Relaxed structures from a DFT study of an N vacancy near the interface of pseudomorphic Al0.5Ga0.5N on GaN(0001)

They can include metastable forms and reference structures, such as a clean host or a free molecule. Learned potentials proposed many of the starting structures, and made any amorphous part.

A periodic cell (Al40Ga120N159, charge -4, net moment 1 μB), relaxed in r2SCAN:
319
Lattice="12.7344 0 0 0 11.0283 0 0 0 25.6158" pbc="T T T"
N 3.17 1.799 0.709
N 6.358 1.822 0.731
N 9.539 1.829 0.676
N 12.726 1.828 0.729
N 1.558 4.596 0.706
N 4.765 4.586 0.709
N 7.953 4.589 0.681
N 11.131 4.588 0.725
N 3.174 7.342 0.72
N 6.359 7.342 0.669
N 9.546 7.348 0.718
N 12.72 7.343 0.675
N 1.583 10.092 0.723
N 4.766 10.092 0.674
N 7.955 10.103 0.719
N 11.132 10.101 0.673
Ga 4.764 0.896 1.34
Ga 7.953 0.914 1.344
Ga 11.126 0.908 1.331
Ga 3.166 3.661 1.302
Ga 6.355 3.674 1.325
Ga 9.533 3.666 1.332
Ga 1.576 6.426 1.337
Ga 4.771 6.417 1.326
Ga 7.945 6.423 1.325
Ga 11.138 6.428 1.342
Ga 3.182 9.177 1.34
Ga 6.355 9.174 1.323
Ga 9.547 9.185 1.34
Ga 12.719 9.175 1.33
Ga 1.583 0.902 1.354
Ga 12.723 3.67 1.354
N 1.581 0.909 3.306
N 4.769 0.907 3.299
N 7.956 0.913 3.298
N 11.132 0.91 3.29
N 3.172 3.666 3.279
N 6.362 3.67 3.29
N 9.542 3.667 3.291
N 12.724 3.667 3.307
N 1.582 6.429 3.296
N 4.771 6.428 3.29
N 7.951 6.427 3.287
N 11.137 6.428 3.297
N 3.179 9.184 3.297
N 6.36 9.182 3.285
N 9.546 9.185 3.295
N 12.724 9.182 3.29
Ga 3.177 1.834 3.925
Ga 6.36 1.833 3.924
Ga 9.544 1.832 3.932
Ga 12.724 1.829 3.933
Ga 1.588 4.587 3.925
Ga 4.765 4.586 3.915
Ga 7.949 4.589 3.926
Ga 11.132 4.589 3.931
Ga 3.179 7.344 3.925
Ga 6.36 7.345 3.925
Ga 9.542 7.345 3.926
Ga 12.727 7.346 3.934
Ga 1.584 10.098 3.93
Ga 4.771 10.1 3.932
Ga 7.951 10.102 3.926
Ga 11.136 10.103 3.932
N 3.177 1.834 5.884
N 6.362 1.835 5.883
N 9.546 1.835 5.888
N 12.727 1.833 5.889
N 1.586 4.591 5.884
N 4.769 4.591 5.878
N 7.953 4.592 5.884
N 11.135 4.592 5.887
N 3.178 7.348 5.884
N 6.362 7.349 5.883
N 9.545 7.349 5.884
N 12.728 7.349 5.889
N 1.585 10.104 5.887
N 4.77 10.104 5.888
N 7.953 10.105 5.884
N 11.137 10.106 5.887
Ga 1.587 0.915 6.523
Ga 4.77 0.916 6.519
Ga 7.953 0.916 6.522
Ga 11.137 0.915 6.526
Ga 3.179 3.673 6.519
Ga 6.36 3.673 6.519
Ga 9.545 3.673 6.523
Ga 12.729 3.673 6.523
Ga 1.587 6.429 6.521
Ga 4.77 6.428 6.519
Ga 7.954 6.43 6.521
Ga 11.136 6.43 6.525
Ga 3.178 9.185 6.524
Ga 6.363 9.186 6.522
Ga 9.545 9.187 6.523
Ga 12.729 9.187 6.526
N 1.589 0.918 8.483
N 4.774 0.919 8.477
N 7.958 0.918 8.482
N 11.141 0.918 8.483
N 3.182 3.676 8.477
N 6.365 3.676 8.479
N 9.55 3.675 8.48
N 12.732 3.675 8.483
N 1.59 6.433 8.479
N 4.774 6.433 8.479
N 7.959 6.433 8.478
N 11.141 6.432 8.483
N 3.181 9.19 8.482
N 6.367 9.19 8.479
N 9.55 9.19 8.483
N 12.732 9.19 8.482
Ga 3.183 1.839 9.113
Ga 6.364 1.837 9.116
Ga 9.55 1.839 9.117
Ga 12.732 1.837 9.12
Ga 1.591 4.595 9.114
Ga 4.772 4.594 9.115
Ga 7.959 4.595 9.113
Ga 11.14 4.594 9.119
Ga -0.001 7.353 9.116
Ga 3.18 7.351 9.116
Ga 6.367 7.353 9.113
Ga 9.549 7.352 9.118
Ga 1.588 10.109 9.119
Ga 4.775 10.111 9.112
Ga 7.957 10.109 9.118
Ga 11.142 10.11 9.119
N 3.183 1.842 11.071
N 6.364 1.839 11.077
N 9.553 1.843 11.075
N 12.73 1.84 11.082
N 1.592 4.599 11.071
N 4.771 4.597 11.075
N 7.962 4.599 11.07
N 11.14 4.598 11.081
N 0 7.358 11.074
N 3.178 7.355 11.077
N 6.369 7.358 11.07
N 9.55 7.356 11.079
N 1.586 10.112 11.08
N 4.776 10.115 11.069
N 7.957 10.112 11.079
N 11.144 10.114 11.078
Ga 1.593 0.924 11.708
Ga 4.772 0.922 11.714
Ga 7.96 0.924 11.706
Ga 11.14 0.922 11.721
Ga 0.001 3.681 11.709
Ga 3.18 3.678 11.713
Ga 6.369 3.681 11.701
Ga 9.55 3.678 11.717
Ga 1.587 6.434 11.714
Ga 4.776 6.439 11.7
Ga 7.959 6.436 11.71
Ga 11.144 6.438 11.709
Ga 3.184 9.197 11.702
Ga 6.364 9.196 11.712
Ga 9.552 9.195 11.709
Ga 12.732 9.192 11.721
N 1.627 0.945 13.663
N 4.745 0.908 13.681
N 7.997 0.945 13.66
N 11.115 0.907 13.692
N 0.036 3.7 13.663
N 3.154 3.663 13.678
N 6.406 3.701 13.653
N 9.526 3.663 13.686
N 1.559 6.419 13.679
N 7.936 6.422 13.675
N 4.811 6.463 13.652
N 11.179 6.457 13.665
N 3.218 9.221 13.654
N 6.34 9.186 13.679
N 9.588 9.216 13.665
N 12.706 9.178 13.692
Al 6.377 7.364 14.249
Ga 0.006 1.847 14.285
Al 3.188 1.847 14.27
Ga 6.371 1.846 14.275
Al 9.554 1.846 14.272
Al 1.598 4.601 14.27
Ga 4.78 4.603 14.27
Al 7.964 4.603 14.26
Ga 11.151 4.601 14.286
Al 0.005 7.357 14.272
Ga 3.183 7.364 14.265
Ga 9.557 7.359 14.282
Ga 1.599 10.118 14.284
Al 4.777 10.118 14.267
Ga 7.964 10.12 14.282
Al 11.146 10.115 14.274
N 7.936 4.59 16.146
N 6.357 7.353 16.129
N 3.157 1.828 16.157
N 9.522 1.829 16.165
N 0.035 1.865 16.242
N 6.398 1.863 16.224
N 1.567 4.584 16.157
N 4.813 4.63 16.211
N 11.182 4.62 16.243
N 12.707 7.34 16.165
N 3.204 7.386 16.209
N 9.59 7.38 16.239
N 1.626 10.137 16.241
N 4.745 10.098 16.158
N 7.996 10.141 16.238
N 11.115 10.099 16.167
Al 1.607 0.935 16.811
Ga 4.77 0.927 16.814
Al 7.962 0.938 16.81
Ga 11.139 0.925 16.815
Al 0.021 3.69 16.816
Ga 3.198 3.689 16.837
Al 6.373 3.695 16.795
Ga 9.543 3.685 16.816
Ga 1.596 6.43 16.814
Ga 7.953 6.437 16.805
Al 11.155 6.443 16.811
Al 4.788 6.462 16.761
Ga 0 9.191 16.815
Al 3.194 9.198 16.809
Ga 6.363 9.194 16.808
Al 9.558 9.202 16.809
N 6.442 3.696 18.648
N 4.828 6.571 18.592
N 1.629 0.944 18.697
N 7.997 0.957 18.698
N 0.051 3.704 18.705
N 11.187 6.46 18.701
N 3.219 9.227 18.698
N 9.59 9.219 18.699
N 4.747 0.913 18.764
N 11.114 0.906 18.772
N 3.171 3.666 18.758
N 9.533 3.67 18.768
N 1.574 6.415 18.767
N 7.935 6.426 18.757
N 6.351 9.205 18.758
N 12.707 9.172 18.771
Ga 0.02 1.85 19.344
Al 9.547 1.849 19.338
Ga 6.366 1.889 19.339
Al 7.943 4.595 19.345
Ga 11.166 4.601 19.347
Al 0.014 7.344 19.343
Ga 3.226 7.35 19.331
Al 6.363 7.371 19.324
Ga 9.56 7.359 19.342
Ga 1.61 10.121 19.345
Al 4.776 10.123 19.338
Ga 7.969 10.138 19.34
Al 11.143 10.109 19.339
Al 3.187 1.865 19.355
Al 1.635 4.583 19.366
Ga 4.873 4.729 19.511
N 3.112 1.757 21.227
N 9.515 1.822 21.227
N 1.573 4.545 21.247
N 7.94 4.565 21.229
N 12.716 7.313 21.231
N 6.371 7.395 21.209
N 4.743 10.095 21.228
N 11.11 10.083 21.228
N 0.026 1.839 21.305
N 6.367 1.921 21.297
N 11.188 4.606 21.304
N 3.271 7.309 21.292
N 9.589 7.372 21.3
N 1.627 10.088 21.303
N 7.997 10.168 21.299
Al 4.897 6.272 21.801
Al 1.595 0.895 21.872
Ga 4.747 0.942 21.862
Ga 11.126 0.911 21.864
Al 7.936 0.97 21.86
Al 0.032 3.67 21.872
Ga 3.362 3.674 21.924
Ga 9.536 3.677 21.863
Al 6.215 3.824 21.885
Ga 1.624 6.383 21.861
Ga 7.926 6.412 21.851
Al 11.155 6.428 21.862
Al 3.215 9.149 21.857
Ga 6.363 9.205 21.859
Al 9.547 9.198 21.86
Ga 12.729 9.162 21.861
N 1.606 0.907 23.769
N 4.726 0.887 23.831
N 7.985 0.937 23.756
N 11.096 0.889 23.825
N 9.512 3.649 23.827
N 0.012 3.683 23.769
N 6.417 3.675 23.804
N 1.55 6.397 23.828
N 4.805 6.449 23.751
N 7.923 6.408 23.821
N 11.173 6.445 23.759
N 3.214 9.194 23.754
N 6.33 9.169 23.823
N 9.58 9.207 23.755
N 12.688 9.154 23.823
N 3.069 3.601 23.961
Ga 4.744 4.565 24.323
Al 3.153 1.808 24.425
Ga 6.357 1.837 24.387
Al 9.535 1.832 24.392
Ga 12.733 1.829 24.389
Al 1.563 4.573 24.42
Al 7.947 4.585 24.394
Ga 11.135 4.587 24.385
Ga 3.194 7.33 24.37
Al 6.351 7.336 24.378
Ga 9.547 7.347 24.377
Al 12.73 7.335 24.39
Ga 1.591 10.086 24.383
Al 4.765 10.097 24.388
Ga 7.955 10.111 24.378
Al 11.132 10.098 24.391

A periodic cell (Al40Ga120N159, charge -3), relaxed in r2SCAN:
319
Lattice="12.7344 0 0 0 11.0283 0 0 0 25.6158" pbc="T T T"
N 6.35 7.327 0.643
N 3.172 1.796 0.706
N 6.359 1.817 0.728
N 9.54 1.821 0.674
N 12.728 1.821 0.727
N 1.566 4.585 0.694
N 4.768 4.58 0.712
N 7.951 4.579 0.673
N 11.133 4.579 0.72
N 3.186 7.328 0.692
N 9.544 7.338 0.715
N 12.724 7.335 0.671
N 1.585 10.084 0.722
N 4.768 10.085 0.671
N 7.954 10.092 0.717
N 11.133 10.092 0.672
Ga 4.765 0.888 1.344
Ga 7.956 0.904 1.347
Ga 11.128 0.9 1.335
Ga 3.166 3.653 1.316
Ga 6.361 3.665 1.336
Ga 9.535 3.659 1.334
Ga 1.582 6.418 1.329
Ga 4.774 6.413 1.337
Ga 7.942 6.415 1.322
Ga 11.14 6.419 1.343
Ga 3.185 9.165 1.336
Ga 6.354 9.16 1.321
Ga 9.549 9.177 1.343
Ga 12.72 9.167 1.333
Ga 1.584 0.895 1.357
Ga 12.726 3.663 1.354
N 1.584 0.904 3.306
N 4.77 0.902 3.298
N 7.956 0.907 3.298
N 11.133 0.906 3.291
N 3.175 3.662 3.283
N 6.363 3.665 3.292
N 9.542 3.663 3.29
N 12.727 3.664 3.304
N 1.586 6.424 3.287
N 4.772 6.423 3.291
N 7.95 6.422 3.281
N 11.139 6.422 3.295
N 3.18 9.176 3.291
N 6.361 9.173 3.28
N 9.547 9.18 3.295
N 12.725 9.177 3.289
Ga 3.178 1.828 3.93
Ga 6.362 1.827 3.93
Ga 9.545 1.828 3.935
Ga 12.726 1.825 3.935
Ga 1.589 4.585 3.928
Ga 4.767 4.582 3.923
Ga 7.952 4.585 3.929
Ga 11.134 4.584 3.932
Ga 3.179 7.34 3.929
Ga 6.362 7.34 3.93
Ga 9.543 7.34 3.927
Ga 12.73 7.341 3.933
Ga 1.586 10.093 3.931
Ga 4.772 10.093 3.932
Ga 7.951 10.095 3.927
Ga 11.137 10.098 3.935
N 3.179 1.833 5.887
N 6.363 1.833 5.886
N 9.546 1.833 5.889
N 12.728 1.832 5.89
N 1.587 4.59 5.886
N 4.77 4.59 5.882
N 7.954 4.591 5.885
N 11.137 4.59 5.888
N 3.179 7.346 5.886
N 6.363 7.347 5.886
N 9.546 7.347 5.884
N 12.729 7.347 5.888
N 1.587 10.102 5.887
N 4.771 10.102 5.887
N 7.954 10.104 5.884
N 11.138 10.104 5.889
Ga 1.587 0.914 6.525
Ga 4.771 0.914 6.522
Ga 7.954 0.914 6.525
Ga 11.138 0.914 6.528
Ga 3.179 3.672 6.523
Ga 6.362 3.672 6.523
Ga 9.546 3.672 6.526
Ga 12.73 3.672 6.525
Ga 1.588 6.428 6.524
Ga 4.771 6.427 6.524
Ga 7.955 6.429 6.524
Ga 11.137 6.428 6.526
Ga 3.179 9.184 6.526
Ga 6.364 9.185 6.525
Ga 9.546 9.185 6.525
Ga 12.73 9.185 6.527
N 1.59 0.921 8.485
N 4.775 0.921 8.48
N 7.958 0.921 8.485
N 11.142 0.92 8.485
N 3.183 3.678 8.48
N 6.366 3.678 8.483
N 9.551 3.677 8.483
N 12.733 3.677 8.485
N 1.591 6.434 8.482
N 4.774 6.435 8.483
N 7.959 6.435 8.481
N 11.142 6.434 8.485
N -0.001 9.192 8.483
N 3.182 9.192 8.485
N 6.367 9.192 8.482
N 9.55 9.191 8.485
Ga 3.184 1.841 9.116
Ga 6.365 1.839 9.119
Ga 9.551 1.841 9.12
Ga 12.732 1.84 9.123
Ga 1.592 4.597 9.116
Ga 4.773 4.596 9.118
Ga 7.959 4.597 9.116
Ga 11.141 4.596 9.122
Ga 0 7.355 9.118
Ga 3.181 7.353 9.119
Ga 6.368 7.355 9.115
Ga 9.549 7.354 9.12
Ga 1.589 10.112 9.12
Ga 4.776 10.113 9.115
Ga 7.958 10.111 9.12
Ga 11.143 10.112 9.119
N 3.185 1.848 11.075
N 6.364 1.845 11.081
N 9.553 1.848 11.079
N 12.731 1.846 11.086
N 1.593 4.603 11.075
N 4.772 4.602 11.08
N 7.962 4.603 11.074
N 11.14 4.602 11.085
N 0 7.362 11.077
N 3.179 7.36 11.081
N 6.37 7.363 11.074
N 9.55 7.36 11.082
N 1.586 10.119 11.082
N 4.777 10.122 11.073
N 7.958 10.118 11.081
N 11.144 10.12 11.079
Ga 1.594 0.931 11.711
Ga 4.772 0.93 11.719
Ga 7.96 0.931 11.709
Ga 11.141 0.927 11.722
Ga 0.002 3.687 11.713
Ga 3.181 3.684 11.717
Ga 6.369 3.686 11.706
Ga 9.55 3.684 11.721
Ga 1.587 6.438 11.716
Ga 4.777 6.444 11.702
Ga 7.959 6.439 11.713
Ga 11.145 6.442 11.71
Ga 3.184 9.203 11.701
Ga 6.365 9.202 11.711
Ga 9.553 9.2 11.708
Ga 12.732 9.198 11.719
N 4.746 0.921 13.691
N 11.115 0.915 13.695
N 1.629 0.957 13.67
N 7.995 0.956 13.667
N 0.038 3.71 13.671
N 3.156 3.674 13.685
N 6.404 3.711 13.66
N 9.524 3.673 13.694
N 1.559 6.424 13.685
N 7.936 6.426 13.681
N 4.811 6.471 13.658
N 11.179 6.463 13.669
N 3.218 9.231 13.655
N 6.34 9.194 13.679
N 9.587 9.223 13.666
N 12.706 9.185 13.692
Al 6.379 7.373 14.246
Ga 0.005 1.856 14.286
Al 3.188 1.861 14.278
Ga 6.371 1.859 14.283
Al 9.555 1.855 14.273
Al 1.601 4.607 14.278
Ga 4.78 4.612 14.274
Al 7.961 4.609 14.27
Ga 11.15 4.608 14.288
Al 0.004 7.364 14.27
Ga 3.18 7.374 14.26
Ga 9.557 7.366 14.28
Ga 1.597 10.129 14.278
Al 4.778 10.128 14.262
Ga 7.965 10.128 14.277
Al 11.147 10.123 14.27
N 6.36 7.366 16.128
N 9.524 1.841 16.169
N 0.033 1.877 16.247
N 3.158 1.853 16.174
N 6.399 1.883 16.243
N 1.576 4.588 16.175
N 4.813 4.648 16.223
N 7.927 4.593 16.165
N 12.705 7.348 16.166
N 3.198 7.402 16.207
N 9.588 7.385 16.241
N 4.746 10.112 16.155
N 11.114 10.108 16.166
N 1.622 10.153 16.237
N 7.998 10.152 16.236
N 11.181 4.625 16.252
Al 4.786 6.486 16.745
Al 1.605 0.949 16.807
Ga 4.769 0.937 16.809
Al 7.965 0.947 16.803
Ga 11.14 0.933 16.812
Al 0.023 3.699 16.822
Al 6.36 3.712 16.821
Ga 9.542 3.693 16.821
Ga 1.592 6.44 16.809
Ga 7.953 6.445 16.802
Al 11.154 6.45 16.807
Ga -0.001 9.201 16.808
Al 3.189 9.217 16.793
Ga 6.365 9.209 16.796
Al 9.559 9.21 16.802
Ga 3.211 3.71 16.859
N 4.821 6.613 18.579
N 1.631 0.965 18.693
N 8 0.966 18.692
N 0.062 3.716 18.717
N 6.391 3.725 18.704
N 11.185 6.463 18.698
N 9.591 9.223 18.695
N 3.211 9.253 18.683
N 4.747 0.918 18.762
N 11.114 0.914 18.772
N 3.217 3.702 18.815
N 9.518 3.679 18.784
N 1.571 6.422 18.767
N 7.93 6.428 18.762
N 6.354 9.22 18.752
N 12.707 9.18 18.768
Ga 0.018 1.857 19.343
Ga 6.367 1.873 19.326
Al 9.548 1.852 19.337
Ga 11.164 4.607 19.345
Al 0.008 7.351 19.336
Ga 3.2 7.39 19.297
Al 6.371 7.396 19.301
Ga 9.562 7.363 19.332
Ga 1.601 10.139 19.336
Al 4.774 10.128 19.326
Ga 7.976 10.142 19.331
Al 11.143 10.114 19.334
Al 3.193 1.866 19.355
Al 1.645 4.596 19.38
Al 7.926 4.601 19.354
Ga 4.854 4.815 19.513
N 3.11 1.716 21.221
N 9.514 1.816 21.227
N 7.844 4.546 21.249
N 12.706 7.305 21.226
N 6.37 7.387 21.196
N 4.741 10.073 21.217
N 11.107 10.078 21.225
N 0.026 1.843 21.303
N 6.397 1.812 21.282
N 1.638 4.532 21.266
N 11.179 4.596 21.304
N 3.208 7.377 21.264
N 9.584 7.353 21.293
N 1.606 10.1 21.296
N 8.008 10.134 21.291
Al 4.807 6.435 21.702
Ga 7.934 6.412 21.848
Al 1.579 0.89 21.874
Ga 4.747 0.897 21.86
Al 7.966 0.918 21.862
Ga 11.13 0.909 21.864
Al 6.215 3.608 21.9
Al 0.048 3.667 21.87
Ga 9.513 3.668 21.863
Ga 1.608 6.384 21.856
Al 11.151 6.418 21.862
Al 3.186 9.184 21.852
Ga 6.368 9.205 21.856
Al 9.555 9.18 21.858
Ga 12.723 9.157 21.859
Ga 3.424 3.562 21.954
N 4.814 6.393 23.648
N 3.217 9.184 23.748
N 1.609 0.901 23.769
N 4.727 0.873 23.828
N 7.987 0.922 23.757
N 11.097 0.881 23.822
N 9.508 3.64 23.82
N 0.019 3.676 23.764
N 6.407 3.671 23.788
N 1.552 6.389 23.818
N 7.923 6.395 23.808
N 11.174 6.436 23.756
N 12.689 9.146 23.818
N 6.327 9.151 23.813
N 9.582 9.194 23.752
N 3.089 3.596 23.94
Ga 3.199 7.313 24.346
Al 3.156 1.793 24.43
Ga 6.358 1.814 24.395
Al 9.538 1.821 24.395
Ga 12.732 1.822 24.393
Ga 4.747 4.548 24.361
Al 1.568 4.566 24.41
Al 7.949 4.576 24.391
Ga 11.138 4.578 24.384
Al 6.349 7.315 24.353
Ga 9.549 7.338 24.38
Al 12.729 7.328 24.391
Ga 1.589 10.078 24.388
Al 4.766 10.084 24.391
Ga 7.957 10.093 24.384
Al 11.133 10.09 24.392

A periodic cell (Al40Ga120N159, charge -2, net moment 1 μB), relaxed in r2SCAN:
319
Lattice="12.7344 0 0 0 11.0283 0 0 0 25.6158" pbc="T T T"
N 3.171 1.819 0.689
N 6.358 1.837 0.712
N 9.539 1.832 0.671
N 12.727 1.832 0.724
N 1.57 4.592 0.688
N 4.766 4.59 0.711
N 7.944 4.588 0.663
N 11.131 4.591 0.721
N 3.18 7.343 0.709
N 6.354 7.343 0.66
N 9.543 7.349 0.716
N 12.723 7.345 0.673
N 1.586 10.099 0.72
N 4.766 10.1 0.67
N 7.952 10.106 0.716
N 11.133 10.103 0.672
Ga 4.763 0.907 1.339
Ga 7.954 0.919 1.346
Ga 11.127 0.91 1.337
Ga 3.165 3.665 1.33
Ga 6.36 3.676 1.345
Ga 9.532 3.668 1.334
Ga 1.578 6.427 1.339
Ga 4.773 6.427 1.345
Ga 7.943 6.424 1.33
Ga 11.139 6.431 1.349
Ga 3.183 9.183 1.346
Ga 6.354 9.178 1.331
Ga 9.548 9.189 1.347
Ga 12.72 9.18 1.337
Ga 1.585 0.91 1.356
Ga 12.725 3.673 1.356
N 1.585 0.914 3.303
N 4.769 0.912 3.292
N 7.954 0.916 3.295
N 11.133 0.913 3.291
N 3.175 3.67 3.288
N 6.362 3.673 3.295
N 9.54 3.671 3.288
N 12.727 3.672 3.303
N 1.584 6.43 3.293
N 4.771 6.429 3.295
N 7.95 6.427 3.285
N 11.138 6.43 3.298
N 3.18 9.185 3.296
N 6.36 9.183 3.286
N 9.546 9.187 3.297
N 12.726 9.185 3.291
Ga 3.179 1.834 3.935
Ga 6.36 1.834 3.933
Ga 9.544 1.835 3.936
Ga 12.726 1.832 3.936
Ga 1.587 4.591 3.935
Ga 4.767 4.59 3.931
Ga 7.952 4.592 3.935
Ga 11.133 4.591 3.934
Ga 3.178 7.347 3.934
Ga 6.362 7.348 3.934
Ga 9.543 7.348 3.931
Ga 12.729 7.349 3.938
Ga 1.585 10.102 3.935
Ga 4.771 10.104 3.936
Ga 7.951 10.105 3.931
Ga 11.137 10.106 3.937
N 3.179 1.836 5.89
N 6.362 1.836 5.888
N 9.546 1.836 5.89
N 12.729 1.835 5.891
N 1.587 4.593 5.89
N 4.77 4.593 5.887
N 7.954 4.593 5.889
N 11.136 4.593 5.889
N 3.179 7.35 5.889
N 9.545 7.35 5.887
N 6.363 7.35 5.888
N 12.73 7.35 5.891
N 1.587 10.106 5.89
N 4.771 10.107 5.89
N 7.954 10.107 5.887
N 11.138 10.107 5.891
Ga 1.587 0.916 6.528
Ga 4.771 0.917 6.527
Ga 7.954 0.917 6.527
Ga 11.138 0.917 6.529
Ga 3.179 3.674 6.527
Ga 6.362 3.674 6.527
Ga 9.546 3.674 6.528
Ga 12.729 3.674 6.528
Ga 1.588 6.431 6.528
Ga 4.771 6.43 6.527
Ga 7.955 6.431 6.527
Ga 11.137 6.431 6.528
Ga 3.179 9.187 6.528
Ga 6.364 9.188 6.527
Ga 9.546 9.188 6.527
Ga 12.73 9.188 6.529
N 1.591 0.919 8.487
N 4.775 0.919 8.484
N 7.958 0.919 8.487
N 11.142 0.919 8.486
N -0.001 3.676 8.487
N 3.183 3.676 8.484
N 6.366 3.676 8.486
N 9.55 3.676 8.485
N 1.591 6.433 8.484
N 4.774 6.433 8.486
N 7.959 6.433 8.484
N 11.142 6.433 8.487
N -0.001 9.19 8.486
N 3.183 9.19 8.488
N 6.367 9.19 8.484
N 9.55 9.19 8.487
Ga 3.184 1.839 9.118
Ga 6.365 1.837 9.12
Ga 9.551 1.839 9.119
Ga 12.733 1.838 9.122
Ga 1.592 4.596 9.118
Ga 4.773 4.594 9.121
Ga 7.959 4.596 9.118
Ga 11.141 4.594 9.121
Ga 0.001 7.353 9.119
Ga 3.182 7.351 9.121
Ga 6.367 7.353 9.118
Ga 9.549 7.351 9.121
Ga 1.59 10.109 9.122
Ga 4.776 10.11 9.118
Ga 7.957 10.108 9.12
Ga 11.143 10.11 9.119
N 3.186 1.842 11.078
N 6.365 1.839 11.084
N 9.554 1.841 11.079
N 12.733 1.839 11.085
N 1.595 4.598 11.078
N 4.773 4.596 11.083
N 7.962 4.598 11.078
N 11.142 4.596 11.085
N 0.003 7.356 11.079
N 3.181 7.353 11.084
N 6.37 7.356 11.077
N 9.549 7.353 11.083
N 1.589 10.111 11.085
N 4.778 10.113 11.078
N 7.957 10.11 11.083
N 11.146 10.113 11.079
Ga 1.595 0.923 11.709
Ga 4.773 0.921 11.718
Ga 7.962 0.923 11.706
Ga 11.142 0.92 11.718
Ga 0.004 3.68 11.709
Ga 3.182 3.677 11.717
Ga 6.37 3.679 11.706
Ga 9.551 3.677 11.717
Ga 1.591 6.433 11.718
Ga 4.778 6.437 11.705
Ga 7.958 6.434 11.715
Ga 11.146 6.436 11.707
Ga -0.001 9.191 11.718
Ga 3.186 9.194 11.706
Ga 6.366 9.192 11.716
Ga 9.553 9.193 11.706
N 1.631 0.944 13.669
N 4.747 0.907 13.692
N 7.997 0.942 13.665
N 11.117 0.905 13.692
N 0.04 3.699 13.669
N 3.158 3.663 13.689
N 6.405 3.699 13.664
N 9.526 3.662 13.691
N 1.565 6.417 13.692
N 7.933 6.419 13.688
N 4.812 6.457 13.664
N 11.18 6.455 13.666
N 3.22 9.214 13.665
N 6.34 9.178 13.688
N 9.588 9.213 13.665
N 12.708 9.176 13.692
Ga 0.007 1.844 14.279
Al 3.189 1.847 14.272
Ga 6.373 1.843 14.275
Al 9.556 1.843 14.265
Al 1.601 4.598 14.272
Ga 4.782 4.6 14.274
Al 7.965 4.599 14.263
Ga 11.152 4.6 14.278
Al 0.006 7.356 14.266
Ga 3.188 7.358 14.273
Al 6.373 7.358 14.26
Ga 9.558 7.357 14.275
Ga 1.598 10.116 14.277
Al 4.779 10.115 14.264
Ga 7.966 10.115 14.274
Al 11.148 10.113 14.266
N 3.159 1.835 16.172
N 9.524 1.825 16.163
N 0.036 1.862 16.242
N 6.402 1.861 16.238
N 1.575 4.578 16.172
N 4.816 4.622 16.232
N 7.935 4.582 16.16
N 11.184 4.616 16.243
N 6.344 7.341 16.156
N 12.708 7.338 16.164
N 3.216 7.377 16.235
N 9.589 7.374 16.239
N 1.627 10.136 16.241
N 4.747 10.096 16.162
N 7.996 10.133 16.238
N 11.115 10.095 16.164
Al 1.605 0.933 16.803
Ga 4.771 0.921 16.803
Al 7.969 0.928 16.795
Ga 11.142 0.92 16.803
Al 0.019 3.684 16.805
Ga 3.202 3.688 16.835
Al 6.376 3.687 16.794
Ga 9.551 3.678 16.803
Ga 1.59 6.431 16.804
Al 4.787 6.443 16.787
Ga 7.958 6.434 16.797
Al 11.155 6.44 16.799
Ga -0.001 9.191 16.803
Al 3.192 9.2 16.796
Ga 6.365 9.193 16.798
Al 9.561 9.198 16.797
N 8.002 0.945 18.69
N 1.636 0.952 18.696
N 0.055 3.702 18.7
N 6.427 3.694 18.681
N 4.819 6.495 18.667
N 11.186 6.457 18.694
N 3.221 9.221 18.691
N 9.592 9.215 18.692
N 4.747 0.905 18.764
N 11.117 0.904 18.765
N 3.2 3.685 18.804
N 9.532 3.664 18.765
N 1.566 6.416 18.767
N 7.934 6.42 18.76
N 6.344 9.186 18.76
N 12.708 9.175 18.765
Ga 0.016 1.847 19.334
Ga 6.377 1.849 19.313
Al 9.552 1.841 19.327
Al 3.191 1.852 19.345
Al 1.615 4.594 19.349
Al 7.963 4.596 19.324
Ga 11.165 4.602 19.331
Al 0.003 7.351 19.331
Ga 3.196 7.363 19.311
Al 6.371 7.363 19.317
Ga 9.566 7.36 19.327
Ga 1.604 10.123 19.33
Al 4.775 10.113 19.327
Ga 7.973 10.122 19.325
Al 11.143 10.11 19.329
Ga 4.86 4.662 19.454
N 3.128 1.788 21.228
N 9.512 1.819 21.218
N 1.56 4.561 21.236
N 7.923 4.574 21.218
N 12.703 7.324 21.222
N 6.349 7.355 21.211
N 4.739 10.087 21.219
N 11.106 10.086 21.22
N 0.025 1.849 21.296
N 6.383 1.865 21.278
N 11.177 4.611 21.293
N 3.222 7.353 21.277
N 9.585 7.371 21.289
N 1.62 10.113 21.292
N 7.993 10.139 21.288
Al 6.364 3.678 21.838
Al 4.801 6.457 21.819
Al 1.586 0.908 21.868
Ga 4.748 0.915 21.861
Al 7.96 0.93 21.856
Ga 11.129 0.91 21.861
Al 0.009 3.671 21.869
Ga 3.226 3.662 21.904
Ga 9.547 3.668 21.86
Ga 1.585 6.408 21.863
Ga 7.953 6.429 21.854
Al 11.149 6.432 21.861
Al 3.189 9.187 21.856
Ga 6.362 9.203 21.859
Al 9.554 9.194 21.859
Ga 12.723 9.176 21.86
N 7.982 0.941 23.747
N 6.382 3.703 23.727
N 4.81 6.428 23.712
N 3.215 9.198 23.747
N 1.612 0.921 23.76
N 4.728 0.89 23.818
N 11.096 0.894 23.817
N 0.018 3.689 23.76
N 9.503 3.652 23.814
N 1.549 6.403 23.819
N 7.921 6.41 23.808
N 11.172 6.449 23.752
N 6.326 9.165 23.813
N 9.579 9.209 23.75
N 12.69 9.161 23.816
N 3.102 3.625 23.886
Al 3.16 1.813 24.415
Ga 6.356 1.837 24.381
Al 9.537 1.832 24.394
Ga 12.729 1.833 24.394
Al 1.563 4.583 24.413
Ga 4.747 4.576 24.375
Al 7.944 4.593 24.385
Ga 11.135 4.593 24.39
Ga 3.183 7.34 24.377
Al 6.359 7.341 24.382
Al 12.724 7.343 24.396
Ga 9.551 7.353 24.386
Ga 1.588 10.097 24.39
Al 4.765 10.098 24.394
Ga 7.957 10.11 24.386
Al 11.132 10.102 24.395
